First-principles data

Sr5InGa5 [P-6m2] / r2SCAN / states at the Fermi level per eV per atom of its element (Sr 4d): 0.50 / states at the Fermi level per eV per atom of its element (In 5s): 0.011 / states at the Fermi level per eV per atom of its element (In 5p): 1.60 / states at the Fermi level per eV per atom of its element (Ga 4s): 0.035 / states at the Fermi level per eV per atom of its element (Ga 4p): 0.38
Er3Ag3Ga8 [Immm] / r2SCAN / colour CIELAB (L*): 82 / colour CIELAB (a*): 0.00 / colour CIELAB (b*): 0.00 / colour CIELAB (C*): 0.00
strontium yttrium ruthenium silicide (SrYRu2Si2) [P4mm, no. 99] / r2SCAN / absorption of a small sphere in water (400 to 700 nm): 18 μm²/μm³ / absorption of a small sphere in water (700 to 1350 nm): 8.2 μm²/μm³
La2Rh3Ga [R-3m] / r2SCAN / shear modulus: 41.2 GPa / Young's modulus: 111 GPa / Poisson ratio: 0.35 / density: 9.53 g/cm³ / hydrostatic bulk modulus: 118 GPa / universal anisotropy index: 1.3
FeF3·9H2O [R3, no. 146] / HSE06 / calculated band gap: 4.7 eV
Y6GeAs2Te3 [C2/m, no. 12] / r²SCAN+rVV10 / band centre from the Fermi level (filled shells, As 4s): -11.35 eV / electrons per atom (filled shells, As 4p): 4.0 / band centre from the Fermi level (filled shells, As 4p): -3.27 eV / electrons per atom (filled shells, Te 5s): 1.6 / band centre from the Fermi level (filled shells, Te 5s): -12.43 eV / electrons per atom (filled shells, Te 5p): 4.6
barium platinum silicide (BaPt2Si2) [C2/m, no. 12] / r2SCAN / interband ε2 (0.5 eV): 10 / interband ε2 (0.75 eV): 10 / interband ε2 (1 eV): 11 / interband ε2 (1.25 eV): 11 / interband ε2 (1.5 eV): 16 / interband ε2 (2 eV): 15
thallium indium protactinium selenide (TlIn2PaSe4) [P2/m, no. 10] / HSE06 / sizes of the largest moments within atomic spheres (Pa): 0.83 μB
Zr2Ir intermetallic [Pnma, no. 62] / r2SCAN / absorption of a small sphere in water (400 to 700 nm): 13 μm²/μm³ / absorption of a small sphere in water (700 to 1350 nm): 4.8 μm²/μm³
C2H9ClFeN3O3S [P-1] / r²SCAN+rVV10 / field gradient Vzz (Cl): 2.29 ×10²¹ V/m² / field gradient's asymmetry (Cl): 0.63 / quadrupole coupling size (Cl): 4.53 MHz / highest NQR line (Cl): 2.41 MHz
MgAg2Sb [I4/mmm] / r2SCAN / width of hyperbolic range: 0.00 eV / mean interband ε2 from 800 to 2500 nm: 28
Co5(TeO3)4Br2 [C2/c, no. 15] / r²SCAN+U+rVV10 / electron mass (along b): 5.5 m_e / electron mass (at 7° from the normal to the ab plane): 17 m_e
C18H11BrCl2N2O [P-1, no. 2] / r²SCAN+rVV10 / electrons per atom (filled shells, N 2p): 3.8 / band centre from the valence band top (filled shells, N 2p): -5.36 eV / electrons per atom (filled shells, Br 4p): 5.0 / band centre from the valence band top (filled shells, Br 4p): -3.56 eV / electrons per atom (filled shells, Cl 3p): 5.1 / band centre from the valence band top (filled shells, Cl 3p): -4.16 eV
strontium palladium germanide (Sr2Pd2Ge) [Fdd2, no. 43] / r2SCAN / states at the Fermi level per eV per atom of its element (Sr 4d): 0.10 / states at the Fermi level per eV per atom of its element (Pd 4d): 0.038 / states at the Fermi level per eV per atom of its element (Ge 4s): 0.008 / states at the Fermi level per eV per atom of its element (Ge 4p): 0.10
cubic K2Zn2(SO4)3 / r2SCAN / elastic constant (C11): 108 GPa / elastic constant (C12): 38.3 GPa / elastic constant (C44): 30.0 GPa
strontium manganese tantalum oxide (Sr2MnTaO6) [C2/m, no. 12] / r²SCAN+U / largest spin moment within a sphere: 3.34 μB
CaHf4Ir5 intermetallic [P4/mmm, no. 123] / r2SCAN / states at the Fermi level: 0.58 per eV per atom
CaSn2S3 [I4/mmm] / r2SCAN / hole mass (in the ab plane): 0.079 m_e / hole mass (along c): 0.94 m_e
TlIn4S5Br [P21/m] / r2SCAN / electrons per atom (filled shells, Tl 6s): 1.9 / band centre from the valence band top (filled shells, Tl 6s): -4.16 eV / electrons per atom (filled shells, Tl 6p): 0.8 / electrons per atom (filled shells, In 5s): 1.0 / band centre from the valence band top (filled shells, In 5s): -5.53 eV / electrons per atom (filled shells, In 5p): 1.5
hexagonal TmFeO3 [P63cm, no. 185] / HSE06 (remark: 4f levels left out) / calculated band gap: 3.0 eV
CaHI2 [C2/m, no. 12] / r²SCAN + spin-orbit coupling / r2SCAN gap with the coupling: 4.01 eV
Ir2Ga3 intermetallic [P-3m1, no. 164] / r2SCAN / formation energy: -0.4 eV per atom
chromium iron cobalt germanide (CrFe4Co10Ge5) [R-3m, no. 166] / r2SCAN / volume: 12 Å³ per atom
LaMg5 intermetallic [P6/mmm, no. 191] / r2SCAN / permittivity at 633 nm (ε1): -13 / permittivity at 633 nm (ε2): 17